DFT results

one H substituting for O in amorphous In-Ga-Zn oxide (In:Ga:Zn = 4:2:3)
functional: HSE06
remark: a learned potential made the glass; not checked against measurements; in r2SCAN it would probably ionise first at some sites
σ of the lowest single-hop energy barrier over sites, metal-bound H → hydroxyl, charge +1: 0.22 eV
lowest single-hop barrier, standard deviation over sites (q = +1, H moves among the metals): 0.57 eV

doubly H-occupied O vacancy in amorphous indium gallium zinc oxide (In:Ga:Zn = 10:1:1)
functional: HISS
remark: a learned potential made the glass; not checked against measurements; in r2SCAN it would probably ionise first at some sites; a larger cell would probably lower r2SCAN's barrier at most sites
site-to-site spread (one standard deviation) of the lowest elementary-hop barrier from two metal-coordinated H to one metal-coordinated H plus a hydroxyl in the 0 charge state: 0.50 eV